Simulation summary

| crystal | system | theory | remark | result |
|---|---|---|---|---|
| amorphous SiO2 surface bearing 4.1 OH groups per nm² | H2 adsorbed on a full inhibitor layer of (diethylamino)trimethylsilane (bound by SiMe3(NEt2) + H* → SiC3H9* + C4H11N; 2.8 per nm²), 1.45 nm² supercell | transition-state theory on ωB97M-V//r²SCAN+rVV10 | r2SCAN+rVV10 missed its lab check on layers' densities and losses; one patch of a glass that a learned potential made; the slab has a lower form | log10 of the rate constant of molecular desorption in s⁻¹ (150 °C) 11.8; log10 of the rate constant of molecular desorption in s⁻¹ (250 °C) 11.7; log10 of the rate constant of molecular desorption in s⁻¹ (350 °C) 11.6; log10 of the rate constant of molecular desorption in s⁻¹ (450 °C) 11.5 |
| amorphous Al2O3 surface bearing 7.2 OH groups per nm² | dicarbonyl(methylcyclopentadienyl)(nitrosyl)molybdenum adsorbed on a full inhibitor layer of acetylacetone (enol) (bound by Hacac + OH* → C5H7O2* + H2O; 3.6 per nm²), less one molecule per cell,, 1.11 nm² supercell | transition-state theory on rev-vdW-DF2//r²SCAN+rVV10 | not checked against measurements; one patch of a glass that a learned potential made; the slab has a lower form; with estimated vibrations | log10 of the rate constant of molecular desorption in s⁻¹ (150 °C) 12.3 |
| bare Mo(110) | tricarbonyl(cycloheptatriene)molybdenum adsorbed on a full inhibitor layer of butylphosphonic acid (bound by BuPO3H2 → PC4H10O3* + ½ H2; 5.9 per nm²), 1.54 nm² cell | transition-state theory on optB88-vdW//r²SCAN+rVV10 | not checked against measurements; with estimated vibrations | log10 of the rate constant of molecular desorption in s⁻¹ (150 °C) 11.8; log10 of the rate constant of molecular desorption in s⁻¹ (250 °C) 13.0 |
| clean (111) surface of copper | (cyclopentadienyl)tris(dimethylamido)hafnium adsorbed on a full inhibitor layer of 1-octanethiol (bound by OctSH → C8H17S* + ½ H2; 6.1 per nm²), less one molecule per cell,, 1.48 nm² supercell | transition-state theory on optB88-vdW//r²SCAN+rVV10 | not checked against measurements; with estimated vibrations | log10 of the rate constant of molecular desorption in s⁻¹ (150 °C) 10.8; log10 of the rate constant of molecular desorption in s⁻¹ (250 °C) 12.4 |
| clean (110) surface of tungsten | tetrakis(ethylmethylamido)hafnium adsorbed on a full inhibitor layer of trimethoxy(propyl)silane (bound by Si(nPr)(OMe)3 → SiC5H13O2* + CH2O* + ½ H2; 2.0 per nm²), 1.48 nm² supercell | transition-state theory on rev-vdW-DF2//r²SCAN+rVV10 | not checked against measurements; with estimated vibrations | log10 of the rate constant of molecular desorption in s⁻¹ (150 °C) 11.5 |
| amorphous HfO2 surface bearing 6.7 OH groups per nm² | inhibitor layer of pyridine (bound by pyridine → pyridine*), 1.19 nm² supercell, coverage of 0.8 molecules/nm² | transition-state theory on optB88-vdW//r²SCAN+rVV10 | r2SCAN+rVV10 missed its lab check on layers' densities and losses; one patch of a glass that a learned potential made; this layer may not form | log10 of the rate constant of molecular desorption in s⁻¹ (150 °C) 1.8; log10 of the rate constant of molecular desorption in s⁻¹ (250 °C) 4.8; log10 of the rate constant of molecular desorption in s⁻¹ (350 °C) 6.7; log10 of the rate constant of molecular desorption in s⁻¹ (450 °C) 8.1 |
| clean (0001) surface of ruthenium | tricarbonyl(2,3-dimethylbutadiene)ruthenium adsorbed on a full inhibitor layer of acetylacetone (enol) (bound by Hacac → C5H7O2* + ½ H2; 2.5 per nm²), 1.57 nm² supercell | transition-state theory on rev-vdW-DF2//r²SCAN+rVV10 | not checked against measurements; it binds more strongly between the inhibitors; rates may be too high at low temperature; with estimated vibrations | log10 of the rate constant of molecular desorption in s⁻¹ (150 °C) 11.9 |
| clean (111) surface of platinum | tricarbonyl(trimethylenemethane)ruthenium adsorbed on a full inhibitor layer of ethanol (bound by EtOH → C2H5O* + ½ H2; 4.2 per nm²), less one molecule per cell,, 1.67 nm² supercell | transition-state theory on rev-vdW-DF2//r²SCAN+rVV10 | not checked against measurements; with estimated vibrations | log10 of the rate constant of molecular desorption in s⁻¹ (150 °C) 12.2 |
| a-Si3N4 with an areal density of 4.3 per nm² for NH2 and 4.3 per nm² for NH | (cyclopentadienyl)tris(dimethylamido)hafnium adsorbed on a full inhibitor layer of 1,2,4-triazole (bound by triazole + NH2* → C2H2N3* + NH3; 3.4 per nm²), 1.16 nm² supercell | transition-state theory on r²SCAN+rVV10 | not checked against measurements; one patch of a glass that a learned potential made; the slab has a lower form; with estimated vibrations | log10 of the rate constant of molecular desorption in s⁻¹ (150 °C) 11.5 |
| Si0.5Ge0.5(100)-(2×1) slab with one H adsorbed on each atom of the surface dimers | GeH4 adsorbed, 1.22 nm² supercell | transition-state theory on ωB97M-V//r²SCAN+rVV10 | not checked against measurements; one random arrangement of the alloy | log10 of the rate constant of molecular desorption in s⁻¹ (150 °C) 11.9; log10 of the rate constant of molecular desorption in s⁻¹ (250 °C) 12.3; log10 of the rate constant of molecular desorption in s⁻¹ (350 °C) 12.6; log10 of the rate constant of molecular desorption in s⁻¹ (450 °C) 12.7 |
| bare TiN(100) surface | tricarbonyl(trimethylenemethane)ruthenium adsorbed on a full inhibitor layer of thiophene (bound by thiophene → C4H3S* + ½ H2; 3.9 per nm²), 1.78 nm² supercell | transition-state theory on rev-vdW-DF2//r²SCAN+rVV10 | not checked against measurements; with estimated vibrations | log10 of the rate constant of molecular desorption in s⁻¹ (150 °C) 12.3 |
| Cu2O(100) with a bridging OH density of 5.6 nm⁻², as a model of the native oxide on Cu | tetrakis(dimethylamido)hafnium adsorbed on a full inhibitor layer of butylphosphonic acid (bound by BuPO3H2 + OH* → PC4H10O3* + H2O; 5.6 per nm²), less one molecule per cell,, 1.43 nm² supercell | transition-state theory on optB88-vdW//r²SCAN+rVV10 | not checked against measurements; the reference layer relaxed to a lower form; with estimated vibrations | log10 of the rate constant of molecular desorption in s⁻¹ (150 °C) 8.4; log10 of the rate constant of molecular desorption in s⁻¹ (250 °C) 10.5; log10 of the rate constant of molecular desorption in s⁻¹ (350 °C) 11.9 |
| monoclinic ZrO2(-111), hydroxylated (4.5 bridging OH per nm²) | bis(ethylcyclopentadienyl)ruthenium adsorbed on a full inhibitor layer of ethanol (bound by EtOH + OH* → C2H5O* + H2O; 4.5 per nm²), 1.33 nm² supercell | transition-state theory on rev-vdW-DF2//r²SCAN+rVV10 | not checked against measurements; with estimated vibrations | log10 of the rate constant of molecular desorption in s⁻¹ (150 °C) 12.4 |
| Si(100)-(2×1), with one Cl on each dimer atom | HfCl4 adsorbed, 1.18 nm² cell | transition-state theory on optB88-vdW//r²SCAN+rVV10 | not checked against measurements | log10 of the rate constant of molecular desorption in s⁻¹ (150 °C) 12.2; log10 of the rate constant of molecular desorption in s⁻¹ (250 °C) 12.9 |
| amorphous TiO2 surface bearing 4.1 OH groups per nm² | MoO2Cl2 adsorbed on a full inhibitor layer of 3-hexyne (bound by hexyne + H* → C6H11*; 2.7 per nm²), 1.46 nm² supercell | transition-state theory on rev-vdW-DF2//r²SCAN+rVV10 | not checked against measurements; one patch of a glass that a learned potential made; with estimated vibrations | log10 of the rate constant of molecular desorption in s⁻¹ (250 °C) 12.3 |
| amorphous Ta2O5 surface bearing 4.7 OH groups per nm² | H2 adsorbed on a full inhibitor layer of acetic acid (bound by AcOH + OH* → C2H3O2* + H2O; 3.9 per nm²), 1.27 nm² supercell | transition-state theory on rev-vdW-DF2//r²SCAN+rVV10 | r2SCAN+rVV10 missed its lab check on layers' densities and losses; one patch of a glass that a learned potential made; the reference surface relaxed to a lower form; the slab has a lower form | log10 of the rate constant of molecular desorption in s⁻¹ (150 °C) 12.9; log10 of the rate constant of molecular desorption in s⁻¹ (250 °C) 12.9; log10 of the rate constant of molecular desorption in s⁻¹ (350 °C) 12.9; log10 of the rate constant of molecular desorption in s⁻¹ (450 °C) 12.8 |